{"compound": "Al3Ta", "space_group": "I4/mmm", "system": "randomly placed Al vacancies, D022 structure, 6.2 per 100 lattice sites, or 8% of the Al sites", "method": "PBEsol", "shortest Ta–Ta distance [Å]": 3.61, "minimum Ta–Al nearest-neighbor distance [Å]": 2.58, "shortest Al–Al distance [Å]": 2.62}
{"compound": "TaSi2", "space_group": "P6222, #180", "system": "Si randomly substituted for Ta, 5.8 per 100 lattice sites, or 17% of the Ta sites", "method": "PBEsol", "remark": "many defects may have changed form on relaxing", "shortest Ta–Ta distance [Å]": 3.13, "minimum Ta–Si nearest-neighbor distance [Å]": 2.55, "shortest Si–Si distance [Å]": 2.28}